We ran HSE06 ΔSCF on r²SCAN geometries on a Zn atom (with a share of the trapped electrons; neighbours O at 2.01, 2.02 and 2.04 Å; nearest metal In at 2.65 Å; 1.52 Å from the defect) at an O vacancy (charge 0; the missing O was bonded to 2 In, 1 Ga and 1 Zn; nearest metals Zn at 1.5 Å, In at 1.9 Å, Ga at 2.1 Å, In at 3.0 Å and Ga at 3.6 Å) in melt-quenched amorphous InGaZnO4 (quench rate 3 K/ps) (remark: not checked against measurements; a learned potential made the glass; includes a lasting rearrangement of the glass) and found that its core-level Zn 2p binding-energy shift (relative to its element's mean in the defect-free film) is -0.06 eV.